{"formula": "Ag2NbS4Ti", "sg": "No. 11", "xc": "r2SCAN+rVV10", "site magnetic moment (max.) [μB]": 0.50, "spontaneous magnetization [T]": 0.00, "magnitude of the spin polarisation P at the Fermi energy [%]": 0.00, "lowest energy among non-FM spin configurations, referenced to FM [meV per magnetic atom]": -14}
{"formula": "CuMoN4Zr2", "sg": "No. 1", "xc": "DFT-r2SCAN", "calculated E_gap [eV]": 0.00}